Within r2SCAN with a full core hole, an O atom (neighbours Zn at 1.97 Å (which has 4 O), Zn at 2.08 Å (4 O), In at 2.12 Å (5 O), In at 2.23 Å (6 O)) in amorphous In-Zn oxide (In:Zn = 2:1) (defect-free, quenched sample 6, 1 eV broadening, energy scale calibrated to ZnO's measured peak) (remark: such values missed their lab check; a learned potential made the glass) is found to have a leading-edge position of the O K-edge XAS at σ_abs = 0.25 Mb of 531.69 eV, a normalized first moment of the O K-edge XAS spectrum over 528–548 eV of 538.50 eV, an energy of the 1st of 3 peaks in the oxygen K-edge X-ray absorption spectrum of 534.0 eV, an E_peak (O K-edge XAS, 2nd of 3 peaks) of 536.5 eV and an E_peak (O K-edge absorption, peak 3 of 3) of 546.2 eV. Within LAK with a full core hole on r2SCAN geometries, an O atom (of a hydroxyl; neighbours Ga at 1.89 Å (which has 4 O), Ga at 1.89 Å (4 O); H at 1.048 Å; 1.05 Å from the defect) at interstitial H (charge +1; as a hydroxyl; nearest metals Ga at 2.2 Å, Ga at 2.3 Å, Ga at 2.6 Å, Ga at 2.8 Å and Ga at 3.4 Å) in a-GaZnO (Ga:Zn = 2:1) (smeared by 1 eV, energy axis anchored to the peak position measured for ZnO) (remark: such values missed their lab check; a learned potential made the glass) is found to have a leading-edge position of the O K-edge XAS at σ_abs = 0.25 Mb of 533.84 eV, a normalized first moment of the O K-edge XAS spectrum over 528–548 eV of 539.74 eV, an energy of the 1st of 2 peaks in the oxygen K-edge X-ray absorption spectrum of 538.4 eV and an E_peak (O K-edge XAS, 2nd of 2 peaks) of 540.0 eV. Within r2SCAN with half a core hole, an O atom (of a hydroxyl; neighbours In at 2.15 Å (which has 5 O), Zn at 2.30 Å (5 O), In at 2.42 Å (5 O); H at 0.974 Å; 0.97 Å from the defect) at interstitial H (charge +1; as a hydroxyl; nearest metals Zn at 2.6 Å, In at 2.6 Å, In at 2.7 Å, Zn at 2.9 Å and Ga at 3.2 Å) in a-InGaZnO₄ model prepared by cooling at 270 K/ps (smeared by 1 eV, energy axis anchored to the peak position measured for ZnO) (remark: such values missed their lab check; a learned potential made the glass; includes a lasting rearrangement of the glass) is found to have a leading-edge position of the O K-edge XAS at σ_abs = 0.25 Mb of 532.75 eV, a normalized first moment of the O K-edge XAS spectrum over 528–548 eV of 539.74 eV, an energy of the 1st of 2 peaks in the oxygen K-edge X-ray absorption spectrum of 537.5 eV and an E_peak (O K-edge XAS, 2nd of 2 peaks) of 539.5 eV. Within r2SCAN with half a core hole, an O atom (neighbours In at 2.06 Å (which has 5 O), In at 2.06 Å (5 O), In at 2.11 Å (6 O); 2.77 Å from the defect) at an O vacancy (charge 0; the missing O was bonded to 3 In and 1 Ga; nearest metals Ga at 1.5 Å, In at 2.0 Å, In at 2.4 Å, In at 2.5 Å and Ga at 3.5 Å) in amorphous In-Ga oxide (In:Ga = 1:1) (1 eV broadening, energy scale calibrated to ZnO's measured peak) (remark: such values missed their lab check; a learned potential made the glass) is found to have a leading-edge position of the O K-edge XAS at σ_abs = 0.25 Mb of 531.25 eV, a normalized first moment of the O K-edge XAS spectrum over 528–548 eV of 538.35 eV, an energy of the 1st of 3 peaks in the oxygen K-edge X-ray absorption spectrum of 532.9 eV, an E_peak (O K-edge XAS, 2nd of 3 peaks) of 541.0 eV and an E_peak (O K-edge absorption, peak 3 of 3) of 546.1 eV.